DFT results

monoclinic ZrO2 (P21/c) with uncompensated O vacancies on 3.12% of O sites, lattice-matched to the (111) plane of the polar phase at +2% biaxial strain, in its own lowest-energy orientation, Zr32O62 supercell by r2SCAN+rVV10 -> Bader charge of Zr (average) 2.60 e, Bader charge of O (average) -1.34 e
Pca2₁ ZrO2, (001) film, 0% epitaxial strain by r2SCAN+rVV10 -> Bader charge of Zr (average) 2.69 e, Bader charge of O (average) -1.35 e
tetragonal (P42/nmc) HfO2 doped with 25 at.% Zr (cation basis), zero pressure, one Hf24Zr8O64 SQS by r2SCAN+rVV10 -> Bader charge of Zr (average) 2.70 e, Bader charge of Hf (average) 2.74 e, Bader charge of O (average) -1.36 e
antipolar orthorhombic (Pbca) HfO2 with Zr on 25% of the cation sites, with the dopants filling adjacent cation planes in turn, normal to the polar phase's c axis, Hf24Zr8O64 cell at its equilibrium lattice parameters by r2SCAN+rVV10 -> Bader charge of Zr (average) 2.69 e, Bader charge of Hf (average) 2.73 e, Bader charge of O (average) -1.36 e